r2SCAN on r2SCAN+rVV10 geometries gives an O atom (in C5O5W; bonded to C, and to Hf of the surface; one of 2 alike) of the adsorbed product of the step W(CO)6 → W(CO)5* + CO on hydroxylated monoclinic HfO2(-111), with 2.3 terminal OH and 2.3 bridging OH per nm² (coverage 0.76 per nm²) (remark: the product may have lower forms) a Bader charge on O in the ground state of -1.22 e, an atoms-in-molecules (AIM) charge on O with the core vacancy present and its charge counted of -0.75 e and an adsorbate Bader electron gain in the core-hole state (overstates charge transfer) of 0.15.
r2SCAN on r2SCAN+rVV10 geometries predicts that a surface O atom (bonded to 2 Ga, and to Ga of the adsorbate; 0.3 Å above the adsorbate-free surface's top heavy atom) beside reacted GaMe3 (split into C2H6Ga (on O) and CH3 (on Ga)) on pristine β-Ga2O3(010) (coverage 0.73 per nm²) (remark: the surface is metastable, as it has a lower form; other products may be lower) has a Bader charge on O in the ground state of -1.28 e and an atoms-in-molecules (AIM) charge on O with the core vacancy present and its charge counted of -0.79 e.
r2SCAN on r2SCAN+rVV10 geometries predicts that a surface O atom (bonded to H and 2 Al, and to Zr of the adsorbate; donating 2 H bonds to O; level with the adsorbate-free surface's top heavy atom) beside the adsorbed product of the step O-H* + Zr(NEtMe)4 → O-Zr(NEtMe)3* + HNEtMe on hydroxylated α-Al2O3(0001), with 15.3 bridging OH per nm² (coverage 0.73 per nm²) (remark: the product may have lower forms) has a Bader charge on O in the ground state of -1.52 e and an atoms-in-molecules (AIM) charge on O with the core vacancy present and its charge counted of -0.95 e.
r2SCAN on r2SCAN+rVV10 geometries predicts that a surface O atom (bonded to 2 Zr, and to Zr of the adsorbate; 0.6 Å below the adsorbate-free surface's top heavy atom; one of 2 alike) beside the adsorbed product of the step O-H* + Zr(NEtMe)4 → O-Zr(NEtMe)3* + HNEtMe on hydroxylated monoclinic ZrO2 (001) facet with 7.5 μ-OH groups per nm² (coverage 0.93 per nm²) (remark: the product may have lower forms) has a Bader charge on O in the ground state of -1.32 e, an atoms-in-molecules (AIM) charge on O with the core vacancy present and its charge counted of -0.82 e and a spread of initial-state O 1s binding-energy shifts over like sites (maximum minus minimum) of 0.21 eV.
r2SCAN on r2SCAN+rVV10 geometries predicts that an O atom (bonded to H and C, and to 2 Ta of the surface) of intact adsorbed acetic acid on bare Ta(110) (coverage 0.81 per nm²) (remark: at best metastable, as a reacted form is lower) has a Bader charge on O in the ground state of -1.29 e, an atoms-in-molecules (AIM) charge on O with the core vacancy present and its charge counted of -0.89 e and an adsorbate Bader electron gain in the core-hole state (overstates charge transfer) of 0.59.
r2SCAN gives the S-Hf pair (S_O–Hf_Si) in alpha-quartz SiO2 (P3221, trigonal) (charge 0) a Q_O (Bader, single atom at r = 4.2 Å from the defect centre) of -1.62 e and a Q_Si (Bader, single atom at r = 5.0 Å from the defect centre) of 3.23 e.
r2SCAN on r2SCAN+rVV10 geometries predicts that a surface O atom (bonded to 2 H and Zn; donating an H bond to F, donating an H bond to O; 0.5 Å above the adsorbate-free surface's top heavy atom) beside intact adsorbed MoF6 on hydroxyl-covered wurtzite-type ZnO(0001) bearing 5.6 bridge-bonded OH groups per square nanometer (coverage 0.92 per nm²) (remark: the slab has an unscreened polarization field; partly dissociated, with a bond stretched by over 18%; a bond of the surface opens) has a Bader charge on O in the ground state of -1.36 e and an atoms-in-molecules (AIM) charge on O with the core vacancy present and its charge counted of -1.05 e.
r2SCAN gives La on Hf's site next to a vacancy of O in HfZrO4 (Pc) (polar orthorhombic phase, Hf and Zr in alternate (001) planes, charge +1, on the O site with 2 Hf at 2.04 to 2.13 Å and 1 Zr at 2.17 Å) a Q_O (Bader, single atom at r = 2.4 Å from the defect centre) of -1.32 e, an O Bader charge (mean of 2 atoms, 2.5 Å from defect centre) of -1.35 e, a Q_O (Bader, single atom at r = 2.7 Å from the defect centre) of -1.30 e, a Q_O (Bader, single atom at r = 2.8 Å from the defect centre) of -1.32 e, a Q_O (Bader, single atom at r = 2.9 Å from the defect centre) of -1.34 e and a Q_Hf (Bader, single atom at r = 3.0 Å from the defect centre) of 2.60 e.
r2SCAN predicts that the Ti-N pair (Ti_Hf–N_O) in hafnon (HfSiO4) (charge +1) has a Q_O (Bader, single atom at r = 2.9 Å from the defect centre) of -1.46 e, a Q_O (Bader, single atom at r = 3.1 Å from the defect centre) of -1.44 e, a Q_Si (Bader, single atom at r = 3.1 Å from the defect centre) of 3.18 e, a Q_O (Bader, single atom at r = 3.4 Å from the defect centre) of -1.48 e, a Q_O (Bader, single atom at r = 3.5 Å from the defect centre) of -1.48 e and a Q_Si (Bader, single atom at r = 3.8 Å from the defect centre) of 3.18 e.
r2SCAN predicts that an extra O atom in amorphous Ru80P20 (in one cell, at the most stable site, with nearby atoms Ru 1.97, Ru 2.01, Ru 2.01, Ru 2.04 Å away) (remark: a learned potential made the glass) has a q_Bader(O) of -0.95 e, a rough estimate of the partial volume of oxygen of 8.1 Å^3 and a displacement of the most displaced host atom (Ru) of 0.81 angstrom.
r2SCAN on r2SCAN+rVV10 geometries gives a surface O atom (bonded to H and 3 In; 0.9 Å below the adsorbate-free surface's top heavy atom) beside reacted HBr (split into Br (on In) and H (on O)) on (111) facet of In2O3 in the bixbyite structure, hydroxylated to 3.4 bridging OH per nm² (coverage 0.56 per nm²) (remark: other products may be lower) a Bader charge on O in the ground state of -1.32 e and an atoms-in-molecules (AIM) charge on O with the core vacancy present and its charge counted of -0.89 e.
r2SCAN predicts that an oxygen divacancy (Vac_O–Vac_O) in α-quartz GeO2 (charge +2, atom: O with 3 Ge at 1.88 to 1.92 Å, 1.9 Å from the defect) (remark: the vacancy's electrons may be shared out unevenly) has a ground-state Bader charge of O of -1.28 e and a Δq_Bader(O) relative to the pristine bulk of -0.02 e.
r2SCAN gives Mg on Ti's site next to Nb on Ti's site in tetragonal SrTiO3 (I4/mcm) (charge -1, atom: O with 1 Nb at 1.90 Å, 1 Mg at 2.01 Å and 4 Sr at 2.64 to 2.94 Å, 1.9 Å from the defect) a ground-state Bader charge of O of -1.33 e and a Δq_Bader(O) relative to the pristine bulk of -0.02 e.
r2SCAN on r2SCAN+rVV10 geometries predicts that an O atom (bonded to N, and to Co of the surface) of intact adsorbed N2O on adsorbate-free Co(0001) (coverage 1.19 per nm²) (remark: at best metastable, as a reacted form is lower) has a Bader charge on O in the ground state of -0.64 e, an atoms-in-molecules (AIM) charge on O with the core vacancy present and its charge counted of -0.47 e, a ground-state spin moment localized on O of 0.12 μB, a local spin magnetic moment on O in the core-hole state of 0.02 μB and an adsorbate Bader electron gain in the core-hole state (overstates charge transfer) of 0.76.
r2SCAN on r2SCAN+rVV10 geometries gives a surface O atom (bonded to 3 Ti, and to Si of the adsorbate; 0.2 Å above the adsorbate-free surface's top heavy atom) beside the adsorbed product of the step O-H* + Si2Cl6 → O-Si(SiCl3)Cl2* + HCl (SiCl3 = trichlorosilyl) on fully oxygen-covered TiN(111), with the O adatoms extending the N sublattice and a third of them carrying H (coverage 1.08 per nm²) (remark: an idealized termination; the product may have lower forms) a Bader charge on O in the ground state of -1.53 e and an atoms-in-molecules (AIM) charge on O with the core vacancy present and its charge counted of -0.93 e.
r2SCAN predicts that substitutional Re on the Ti site in rutile TiO2 (P42/mnm, tetragonal) (charge +3) has an O Bader charge (mean of 5 atoms, 1.9 Å from defect centre) of -1.06 e, a Q_O (Bader, single atom at r = 2.0 Å from the defect centre) of -1.12 e, a Ti Bader charge (mean of 2 atoms, 3.1 Å from defect centre) of 2.32 e, an O Bader charge (mean of 7 atoms, 3.5 Å from defect centre) of -1.16 e, a Q_Ti (Bader, single atom at r = 3.7 Å from the defect centre) of 2.34 e and an O Bader charge (mean of 2 atoms, 4.6 Å from defect centre) of -1.14 e.
r2SCAN on r2SCAN+rVV10 geometries gives an O atom (in a molecule with no bond to the surface; bonded to H and C; accepting an H bond from N, donating an H bond to N) of intact adsorbed acetic acid on amorphous Si3N4 with 4.3 NH2 and 4.3 NH per nm² (coverage 0.86 per nm²) (remark: one small patch, and a learned potential made the glass; the surface is metastable, as it has a lower form) a Bader charge on O in the ground state of -1.28 e, an atoms-in-molecules (AIM) charge on O with the core vacancy present and its charge counted of -0.75 e and an adsorbate Bader electron gain in the core-hole state (overstates charge transfer) of 0.17.
r2SCAN on r2SCAN+rVV10 geometries predicts that a surface O atom (bonded to Ru, and to Si of the adsorbate; 0.9 Å above the adsorbate-free surface's top heavy atom) beside intact adsorbed SiH2 on Ru(0001) with one hcp-bound O atom per four top-layer Ru atoms (2×2 periodicity) (coverage 0.99 per nm²) (remark: a bond of the surface opens) has a Bader charge on O in the ground state of -1.31 e and an atoms-in-molecules (AIM) charge on O with the core vacancy present and its charge counted of -0.85 e.
r2SCAN on r2SCAN+rVV10 geometries gives a surface O atom (bonded to 2 La, and to Ta of the adsorbate; level with the adsorbate-free surface's top heavy atom) beside the adsorbed product of the step O-H* + O-Ta(NMe2)4* → (O)2Ta(NMe2)3* + HNMe2 (earlier: Ta(NMe2)5 binds at O-H and loses NMe2 as HNMe2) on hydroxylated hexagonal La2O3(0001) (10.0 OH/nm²) (coverage 0.83 per nm²) (remark: one of several forms of this termination; the surface is metastable, as it has a lower form; the product may have lower forms) a Bader charge on O in the ground state of -1.24 e.
r2SCAN gives one additional O atom incorporated in an amorphous W2C matrix (in one cell, at the most stable site, with nearby atoms W 2.02, W 2.05, W 2.09, W 2.16 Å away) (remark: a most stable site has a host atom moved to another place, and a lower one may have been missed; a learned potential made the glass) a q_Bader(O) of -1.25 e, a rough estimate of the partial volume of oxygen of 6.9 Å^3 and a displacement of the most displaced host atom (C) of 2.49 angstrom.
r2SCAN on r2SCAN+rVV10 geometries predicts that an O atom (in ClMoO2; bonded to Mo; one of 2 alike) of the adsorbed product of the step MoO2Cl2 → MoO2Cl* + Cl* on adsorbate-free Au(111) (coverage 0.86 per nm²) (remark: the real surface's full reconstruction is left out; the product may have lower forms) has a Bader charge on O in the ground state of -0.77 e, an atoms-in-molecules (AIM) charge on O with the core vacancy present and its charge counted of -0.57 e and an adsorbate Bader electron gain in the core-hole state (overstates charge transfer) of 0.87.
r2SCAN predicts that the vacancy-Ca pair (Vac_O–Ca_Y) in cubic Y2O3 (charge -1, on the Y site with 6 O at 2.28 Å) (remark: leaves out electrons in basins with no nucleus) has a Q_O (Bader, single atom at r = 3.6 Å from the defect centre) of -1.49 e, a Q_Y (Bader, single atom at r = 3.6 Å from the defect centre) of 2.19 e, a Q_O (Bader, single atom at r = 3.7 Å from the defect centre) of -1.48 e, a Q_O (Bader, single atom at r = 3.8 Å from the defect centre) of -1.49 e and an Y Bader charge (mean of 2 atoms, 4.4 Å from defect centre) of 2.19 e.